Q: What does r2SCAN+rVV10 give for LiSbO$_2$ (#14)?
A: The electron mass 2° off the a-axis is 0.57 mₑ, the effective electron mass at 2° to the ab-plane normal is 1.1 mₑ and the electron effective mass along b is 22 mₑ.

Q: What does r2SCAN+rVV10 give for C$_8$H$_5$F$_3$N$_2$ (#145)?
A: The m$_e$* along c is 2.5 mₑ.

Task: estimate the r2SCAN+rVV10 result for NH4SbO2 (P21/c).
Answer: electron effective mass along b 0.38 mₑ, effective mass of electrons along the crystallographic a axis 0.62 mₑ and electron effective mass perpendicular to the ab plane 3.4 mₑ

Q: What does r2SCAN give for Na$_5$CuO$_4$ (#129)?
A: The in-plane (ab) electron effective mass is 0.66 mₑ and the m$_e$* along c is 2.3 mₑ.

Task: estimate the r2SCAN+rVV10 result for Mg$_2$Ga$_2$Se$_2$S$_3$ (#164).
Answer: in-plane (ab) electron effective mass 0.15 mₑ and m$_e$* along c 0.43 mₑ

Q: What does r2SCAN+rVV10 give for Tl2Np3SnS8 (R3m)?
A: The in-plane (ab) electron effective mass is 20 mₑ.

Task: estimate the r2SCAN result for TlBaClF$_4$ (#12).
Answer: effective mass m$_n$* for electrons 12° away from [101] 0.87 mₑ, electron effective mass along b 1.2 mₑ and effective mass m$_n$* for electrons 11° away from [10$\bar{1}$] 1.2 mₑ

Task: estimate the r2SCAN+U result for K$_2$Co$_2$PaO$_6$ (#1).
Answer: effective mass m$_n$* for electrons 15° away from [110] 7.2 mₑ and electron mass 15° off the a-axis 9.2 mₑ

Task: estimate the r2SCAN+rVV10 result for Y$_2$ScIn$_3$Se$_6$ (#12).
Answer: effective mass of electrons along the crystallographic a axis 0.58 mₑ, electron effective mass along b 0.73 mₑ and electron effective mass perpendicular to the ab plane 11 mₑ

Q: What does r2SCAN give for delta-Tm2S3 (P21/m)?
A: The electron effective mass along b is 0.31 mₑ, the effective electron mass at 4° to the a* axis is 0.78 mₑ and the effective electron mass at 4° to the c direction is 2.3 mₑ.

Q: What does r2SCAN+U give for Rb4UBr7 (#12)?
A: The electron effective mass along b is 0.67 mₑ.

Task: estimate the r2SCAN result for K$_4$Zn$_2$SnSi (#38).
Answer: effective mass of electrons along the crystallographic a axis 0.49 mₑ, electron effective mass along b 0.79 mₑ and m$_e$* along c 2.0 mₑ

Q: What does r2SCAN give for LaBiAl$_2$O$_6$ (#44)?
A: The m$_e$* along c is 0.34 mₑ, the effective mass of electrons along the crystallographic a axis is 0.41 mₑ and the electron effective mass along b is 0.52 mₑ.

Task: estimate the r2SCAN+rVV10 result for K$_4$La$_3$BiS$_8$ (#166).
Answer: in-plane (ab) electron effective mass 0.88 mₑ and m$_e$* along c 0.79 mₑ

Q: What does r2SCAN+rVV10 give for Cs3Er3US8 (#166)?
A: The in-plane (ab) electron effective mass is 3.2 mₑ.

Task: estimate the r2SCAN+rVV10 result for C$_4$H$_6$S$_3$ (#14).
Answer: effective mass of electrons along the crystallographic a axis 1.6 mₑ and electron effective mass along b 4.9 mₑ

Task: estimate the r2SCAN+rVV10 result for Ca$_2$AgBiSe$_4$ (#10).
Answer: electron effective mass along b 0.16 mₑ, effective mass m$_n$* for electrons 13° away from [101] 0.46 mₑ and effective mass m$_n$* for electrons 13° away from [10$\bar{1}$] 0.74 mₑ

Task: estimate the r2SCAN+rVV10 result for Ba$_8$As$_5$Cl (#82).
Answer: in-plane (ab) electron effective mass 1.1 mₑ and m$_e$* along c 0.35 mₑ

Q: What does r2SCAN+U give for NiAl$_2$GeO$_6$ (#146)?
A: The in-plane (ab) electron effective mass is 12 mₑ and the m$_e$* along c is 19 mₑ.

Q: What does r2SCAN+rVV10 give for C$_{22}$H$_{30}$O$_4$S$_2$Si$_2$ (#2)?
A: The effective mass m$_n$* for electrons 25° away from [1$\bar{1}$$\bar{1}$] is 4.5 mₑ and the effective mass m$_n$* for electrons 11° away from [101] is 17 mₑ.

Task: estimate the r2SCAN+rVV10 result for AgVP2S6 (P2/c).
Answer: effective electron mass at 22° to the a* axis 3.1 mₑ, effective electron mass at 22° to the c direction 6.6 mₑ and electron effective mass along b 9.2 mₑ

Q: What does r2SCAN give for KAlP$_2$S$_7$ (#5)?
A: The effective mass m$_n$* for electrons 9° away from [101] is 0.54 mₑ, the electron effective mass along b is 4.0 mₑ and the effective electron mass at 24° to the c direction is 4.7 mₑ.

Q: What does r2SCAN+rVV10 give for PuBr2Cl4 (C2/m)?
A: The electron effective mass along b is 5.4 mₑ, the effective electron mass at 15° to the ab-plane normal is 11 mₑ and the electron mass 15° off the a-axis is 37 mₑ.

Q: What does r2SCAN give for Ba(BF4)F (Amm2)?
A: The effective mass of electrons along the crystallographic a axis is 0.54 mₑ, the electron effective mass along b is 0.60 mₑ and the m$_e$* along c is 0.61 mₑ.

Q: What does r2SCAN+U+rVV10 give for KAgMnCl$_4$ (#11)?
A: The electron mass 5° off the a-axis is 0.45 mₑ, the electron effective mass along b is 0.47 mₑ and the effective electron mass at 5° to the ab-plane normal is 0.52 mₑ.

Q: What does r2SCAN+rVV10 give for N$_2$TeS$_2$ (#12)?
A: The effective mass of electrons along the crystallographic a axis is 0.17 mₑ and the electron effective mass along b is 0.17 mₑ.

Task: estimate the r2SCAN result for Bi$_3$O$_3$(AsO$_4$) (#160).
Answer: in-plane (ab) electron effective mass 2.9 mₑ and m$_e$* along c 0.47 mₑ

Task: estimate the r2SCAN+rVV10 result for Ge$_5$Te$_4$S (#44).
Answer: effective mass of electrons along the crystallographic a axis 0.30 mₑ, electron effective mass along b 0.44 mₑ and m$_e$* along c 0.45 mₑ

Task: estimate the r2SCAN+rVV10 result for K2LiScCl6 (P21/c).
Answer: effective electron mass at 6° to the ab-plane normal 5.8 mₑ, electron effective mass along b 7.5 mₑ and electron mass 6° off the a-axis 10 mₑ

Task: estimate the r2SCAN result for Ba$_2$P$_6$O$_{17}$ (#4).
Answer: electron effective mass along b 0.52 mₑ, electron mass 13° off the a-axis 0.53 mₑ and effective electron mass at 13° to the ab-plane normal 0.54 mₑ

Task: estimate the r2SCAN result for SrAl$_2$S$_4$ (#70).
Answer: effective mass of electrons along the crystallographic a axis 0.49 mₑ, electron effective mass along b 0.79 mₑ and m$_e$* along c 1.7 mₑ

Q: What does r2SCAN give for SrAl$_2$(SeO$_3$)$_4$ (#2)?
A: The effective electron mass at 11° to the a* axis is 1.5 mₑ, the effective mass m$_n$* for electrons 10° away from [111] is 2.7 mₑ and the effective mass m$_n$* for electrons 32° away from [01$\bar{1}$] is 18 mₑ.